How well do first-principles methods describe umbite (K2ZrSi3O9·H2O)?

Density: calculated: DFT-r2SCAN 2.8 g/cm³ | lab: 2.79 g/cm³ (umbite, single crystal)